crystal, symmetry, method, calculated bandgap energy [eV], measured
Ge2SiO6, P4_2/mnm, evGW0, 5.97, -
Cu2ZnSnSe3S, P1, HSE06, 0.91, "Cu2ZnSn(S0.25Se0.75)4 (alloy, kesterite, I-4): optical gap = 1.1 eV (film, solar cell absorber, S/(S+Se) ratio by EDS, external quantum efficiency)"
ordered Cs0.5Na0.5LuTe2, Cmcm, HSE06, 1.80, -
CaHgO2, P6_3/mmc, r²SCAN, 2.82, -
SrSiBH, P3m1, G0W0 with spin-orbit coupling, 0.92, -
RbCdBrCl2, P4/mbm, r2SCAN+rVV10, 2.57, -
CsAgHfSe2S, Pnma, DD-RSH-CAM with spin-orbit coupling, 1.77, -
PbBi3Ge5O14(AsO4), P1, r2SCANh, 3.75, -
SrAl2Te4, P4/nbm, r2SCAN+rVV10, 1.84, -
CsSiAsTe, P-43m, HSE06, 2.44, -
K2Na2Bi2Si2O7(CO3)2, C2, HSE06, 4.83, -
Ga17Sn6SbO40, P1, r2SCANh, 3.83, -
Li3Cu2AlSi2S8, P21, HSE06, 2.13, -
CaIn2As2, P6_3/mmc, HSE06, 0.55, -
Zr7C4O2N2, P-3m1, r²SCAN, 0.00, -
Ba3LaSb2, Immm, r2SCAN+rVV10, 0.00, -